PBEsol run on Mg3CdZn3O7 in Cm, No. 8, neutral v_Zn defect (site 1 of 3), 28-atom cell finished: total magnetic moment per cell = 2 μB, maximum site-projected spin moment = 0.393 μB
r2SCAN-L run on Ti2RhS4 in C2/m, No. 12, (110) slab, 9.7 Å film (remark: doubtful: it includes the strain energy of another functional's geometry) finished: surface energy per unit area = 0.77 J/m^2
HISS run on Fe2Co5Si in Pbam, No. 55 finished: electronic density of states near the Fermi level (within about 0.4 eV) = 0.291 states/eV per atom, spin polarization near the Fermi level = -23.05 %, maximum site-projected spin moment = 3.265 μB
MACE-MPA-0+D3(BJ) (machine-learned potential) run on Ga3AlBAs5 in Imm2, No. 44 (remark: without LO-TO splitting) finished: highest optical phonon frequency at Γ = 411 cm⁻¹